Task: estimate the r2SCAN+rVV10 result for Ca2TiNbO6 [P21/c].
Answer: ρ_calc 4.53 g cm⁻³, energy relative to competing phases 8 meV atom⁻¹, energy of cohesion 6.66 eV per atom and electronic density of states at the Fermi level N(EF) 0.26 per eV per atom

Q: What does r²SCAN give for Ti2VMoC4 [No. 166]?
A: The ρ_calc is 6.14 g cm⁻³, the energy of cohesion is 6.90 eV per atom and the electronic density of states at the Fermi level N(EF) is 0.409 per eV per atom.

Task: estimate the r²SCAN result for CsAlSeS [No. 14].
Answer: ρ_calc 3.39 g cm⁻³, energy relative to competing phases 3 meV atom⁻¹ and energy of cohesion 3.91 eV per atom

Task: estimate the r²SCAN result for DyTa7O19 [No. 188].
Answer: ρ_calc 8.67 g cm⁻³ and energy relative to competing phases -3 meV atom⁻¹

Task: estimate the r2SCAN+rVV10 result for PbSn2GeTe4 [No. 160].
Answer: ρ_calc 6.86 g cm⁻³, energy relative to competing phases 23 meV atom⁻¹ and energy of cohesion 3.27 eV per atom

Q: What does r²SCAN give for BaFeO3 [P63/mmc]?
A: The ρ_calc is 6.22 g cm⁻³, the energy relative to competing phases is 38 meV atom⁻¹, the energy of cohesion is 5.27 eV per atom and the electronic density of states at the Fermi level N(EF) is 0.08 per eV per atom.
In the lab, BaFeO3 (perovskite type) shows a density of 6.303 g/cm³ (X-ray cell volume).

Q: What does r2SCAN+rVV10 give for BeHfSe2 [No. 186]?
A: The ρ_calc is 7.88 g cm⁻³, the energy relative to competing phases is 218 meV atom⁻¹ and the energy of cohesion is 4.97 eV per atom.

Q: What does r²SCAN give for orthorhombic magnesium silicon nitride [No. 33]?
A: The ρ_calc is 3.15 g cm⁻³, the energy relative to competing phases is -215 meV atom⁻¹ and the energy of cohesion is 5.36 eV per atom.
As measured, MgSiN2 (Pna21) has a density of 3140 kg/m³ (ceramic, 300 K).

Q: What does r²SCAN give for Re3CN [P63mc]?
A: The ρ_calc is 17.40 g cm⁻³, the energy relative to competing phases is 65 meV atom⁻¹, the energy of cohesion is 7.02 eV per atom and the electronic density of states at the Fermi level N(EF) is 0.45 per eV per atom.

Task: estimate the r²SCAN result for Ru4ZnSi3 [No. 125].
Answer: ρ_calc 9.16 g cm⁻³, energy relative to competing phases 0 meV atom⁻¹, energy of cohesion 5.63 eV per atom and electronic density of states at the Fermi level N(EF) 0.33 per eV per atom

Q: What does r²SCAN give for Cu3ZnTe4 [No. 121]?
A: The ρ_calc is 6.18 g cm⁻³, the energy relative to competing phases is 48 meV atom⁻¹, the energy of cohesion is 2.94 eV per atom and the electronic density of states at the Fermi level N(EF) is 0.64 per eV per atom.

Q: What does r²SCAN give for NbB12 [No. 225]?
A: The ρ_calc is 3.74 g cm⁻³, the energy of cohesion is 6.24 eV per atom and the electronic density of states at the Fermi level N(EF) is 0.13 per eV per atom.

Task: estimate the r²SCAN result for ζ-dimanganese nitride [No. 60].
Answer: ρ_calc 6.18 g cm⁻³, energy relative to competing phases 38 meV atom⁻¹, energy of cohesion 4.20 eV per atom and electronic density of states at the Fermi level N(EF) 0.35 per eV per atom
In experiments on Mn2N (phase not stated), the density is 6.572 g/cm³ (X-ray density).

Q: What does r²SCAN give for LiGa2 [No. 65]?
A: The ρ_calc is 5.11 g cm⁻³, the energy relative to competing phases is 91 meV atom⁻¹ and the electronic density of states at the Fermi level N(EF) is 0.27 per eV per atom.

Q: What does r²SCAN give for SrIr2O4 [Pnma]?
A: The ρ_calc is 10.82 g cm⁻³, the energy relative to competing phases is 143 meV atom⁻¹ and the energy of cohesion is 5.29 eV per atom.

Task: estimate the r²SCAN result for Sc3Hf4Ir4Pt3Sb7 [No. 160].
Answer: ρ_calc 11.48 g cm⁻³, energy relative to competing phases 12 meV atom⁻¹ and energy of cohesion 5.95 eV per atom